Computed values

## ZrNbC2 (space group R-3m), interstitial Be
r2SCAN meta-GGA results
binding energy of a single interstitial Be atom: -2.23 eV
effective volume of one added beryllium atom: 8.3 Å3
change in total magnetic moment of the cell on adding one Be atom: 0.00 μ_B

## Br₂Na₄O (space group #139)
HSE06 hybrid DFT results
theoretical lowest direct bandgap: 3.47 eV

## Cu₂SiTe₄Zn(1 0 0) surface (space group #121)
r2SCAN+rVV10 results
remark: a learned potential puts a cut that couldn't be used 0.05 J/m² lower
ionisation potential from a semi-local functional: 5.53 eV
semilocal electron affinity χ = E_vac − EC: 4.90 eV

## HfO₆Zr₂ (space group #58)
r2SCAN meta-GGA results
average volume per atom: 12.8 Å^3/atom

## Ca2Cu2HfS5 (space group C2/m)
HSE06 hybrid DFT results
theoretical lowest direct bandgap: 1.35 eV
ρ: 4.63 g/cm³
energy relative to the most stable decomposition products: 27 meV per atom

## La4As3 (space group I-43d)
r2SCAN+rVV10 results
ρ: 6.70 g/cm³
energy relative to the most stable decomposition products: 21 meV per atom
cohesive energy: 5.28 eV per atom
DOS(EF): 1.05 per eV per atom

## CdAlAsSe (space group R3m), (11-20) surface
HSE06, as a correction to r2SCAN+rVV10 results
IP (HSE06): 5.93 eV
E_vac − EC (HSE06): 3.92 eV

## Br₂F₂Ge (space group #15)
HSE06 hybrid DFT results
theoretical bandgap: 4.84 eV

## CaP₂Pd₂(1 0 3) surface (space group #139), slab: large
RPBE results
ΔE_CO* (RPBE): -0.496 eV

## Ca₂Ir₂Si(1 1 -1) surface (space group #15)
r2SCAN meta-GGA results
remark: on (11−1), next to Ca and Ir
H₂ dissociated-state energy with the fragments next to each other (r2SCAN meta-GGA): -0.79 eV

## Bi₃Ge₆O₁₈Pd (space group #1)
r2SCAN meta-GGA results
formation enthalpy: -1.49 eV per atom

## Ni₂Sc₃(1 0 -1) surface (space group #2), nonmagnetic calculation
r2SCAN meta-GGA results
γ_surf: 1.38 J/m^2

## SbSiTe3 (space group R-3)
rev-vdW-DF2 results
magnetic moment per atom: 0.00 μ_B/atom

## Cl₃SrTl (space group #63)
r2SCAN+rVV10 results
modulus of rigidity: 9 GPa
elastic modulus: 24 GPa

## O₁₄SnTi₃Y₄(10-14) surface (space group #166)
r2SCAN meta-GGA results
γ_surf: 1.34 J/m^2

## CdO₆Pb₂Te (space group #15)
r2SCAN+rVV10 results
average volume per atom: 13.9 Å^3/atom

## LiNbO₆Te(01-15) surface (space group #146)
r2SCAN meta-GGA results
γ_surf: 1.17 J/m^2

## LiRh₃Sc₂ (space group #123)
r2SCAN meta-GGA results
theoretical bandgap: 0.00 eV

## α-Ge₃N₄, Co(Ge) defect
r2SCAN, against HSE06's band edges results
donor energy level below the bottom of the conduction band: 3.16 eV
acceptor ionisation energy (EA − EV): 1.56 eV
deepest defect level measured from the nearest band edge: 1.56 eV

## AgF₄Mn (space group #14)
HSE06 hybrid DFT results
average volume per atom: 14.4 Å^3/atom

## La₄N₄Sc (space group #87)
r2SCAN meta-GGA results
ρ: 6.29 g/cm³
energy relative to the most stable decomposition products: 142 meV per atom
cohesive energy: 5.70 eV per atom
DOS(EF): 0.39 per eV per atom

## Ge₄S₃Se (space group #2)
r2SCAN+D4 results
formation enthalpy: -0.27 eV per atom

## As₂BaP (space group #12)
G0W0 with spin-orbit coupling results
theoretical bandgap: 1.14 eV

## InMgSc₃(1 5 1) surface (space group #63)
r2SCAN meta-GGA results
work function Φ: 3.82 eV